Simulation summary

r²SCAN gives Fe3Br6Cl2 (space group P1) an atomic volume of 28.3 Å³/atom.
r²SCAN predicts that tetragonal Ru2EuSb2 (space group #139) has an atomic volume of 22.0 Å³/atom.